With DFT-r2SCAN, we obtain for Al₄Ti₇NaN₄ [Aem2, no. 39] (large pair separation) a shortest distance between the two Na atoms of 5.189 Å.